Calculated properties

Compound  System  Functional  Remark  Result
In-Ga-Zn oxide (amorphous, 4:1:1 metal atomic ratio)  O atom (bonded to 2 In and 1 Ga; 3.32 Å from the defect) at an O vacancy (charge 0; the missing O was bonded to 4 In; nearest metals In at 1.6 Å, In at 1.9 Å, In at 2.0 Å, In at 2.7 Å and In at 3.6 Å)  r²SCAN  not checked against measurements; a learned potential made the glass; with the core hole its sign may differ  initial-state ΔBE(O 1s) vs. the O mean in the defect-free film 0.05 eV; initial-state ΔBE(O 1s) vs. the same atom without the defect 0.05 eV
reaction cyclo[CCCCHCHCH]* → CCHCHCHCC* on Si-terminated tetragonal WSi2(112) precovered with 14.5 Si per nm²  1.24 nm² cell  optB88-vdW//rev-vdW-DF2  the same calculation in rev-vdW-DF2 missed its lab check on clean surfaces' barriers; the surface itself rearranges; the layer rearranges into a lower form than its reference; the search may have missed a lower arrangement of the layer  Ea from the adsorbed reactant 2.31 eV